Compound, Symmetry, System, Method, Result
TiGe, P213, -, r²SCAN+rVV10, calculated energy gap 0.00 eV
inverse perovskite Ca3TlN, -, (100)-oriented surface, RPBE, RPBE ΔE_ads(*N) 0.30 eV
orthorhombic Mg2ZnO3, Cmc2_1, -, G₀W₀@r²SCAN (with r²SCAN's spin-orbit coupling added), calculated lowest direct energy gap at the G0W0 level including spin–orbit interaction 5.35 eV; calculated energy difference between the lowest direct and fundamental quasiparticle gaps (G₀W₀ including spin–orbit coupling) 0.00 eV
orthorhombic Mg32MnPt16Sn15, Fmm2, -, GGA-PBEsol, enthalpy of formation -0.55 eV atom⁻¹
CaPb15Se16, Im-3m, -, HSE, calculated energy gap 0.74 eV
NaFeF3, Pnma, -, r²SCAN+U, theoretical density 3.72 g cm⁻³; signed distance to the hull of all other phases (positive above) -2 meV per atom
orthorhombic Cd3TeS2, Fdd2, -, HSE, cell volume per atom 28.4 Å³/atom
tetragonal KTlSnSe5, I4/mcm, -, r²SCAN+rVV10, cell volume per atom 27.5 Å³/atom